Simulation summary

orthorhombic NaTaO3 [Pnma] (-2% uniaxial strain along [001]) was studied in HSE06@PBE, where its calculated energy gap equals 4.43 eV. In the lab, unstrained NaTaO3 (perovskite, Pnma) shows a band gap of 4.0 eV (powder, solid-state synthesis at 850 °C). lead tin zirconium oxide (Pb2SnZrO6) [P4/mmm] was studied in SevenNet-l3i5 (machine-learned potential), where its volume per atom equals 14.5 A^3/atom. Ni8GeSi7 [Pm] (uniaxial [001] strain of +3.6%) was studied in DFT (PBE), where its length of lattice vector a equals 5.334 Å, its lattice constant b equals 3.203 Å, its c-axis length equals 11.71 Å, its density equals 6.132 g/cm^3, its average nearest-neighbour interatomic distance equals 2.308 Å and its min. Ge–1NN distance equals 2.362 Å. Within revPBE, hexagonal MoP is found to have a D(E) averaged from about 0.2 eV below to about 0.2 eV above E_F of 0.411 states/eV per atom and an average electron speed at the Fermi level of 5.928 10⁵ m/s. lead hydride (PbH2) [Pnma] was studied in vdW-DF-C09, where its volume per atom equals 15.8 A^3/atom. indium aluminum oxide (InAl3O6) [R-3] was studied in DFT (LDA), where its orientationally averaged effective hole mass (harmonic average) equals 1.922 mₑ. zinc tin nitride (ZnSnN2) [R3m] was studied in PET-OMAD-S (machine-learned potential), where its volume per atom equals 13.5 A^3/atom. AlCu [P63/mmc] was studied in DFT (PBE), where its basal-plane ρλ equals 11.60 10⁻¹⁶ Ω m² and its product of resistivity and electron mean free path along the c direction equals 11.53 10⁻¹⁶ Ω m².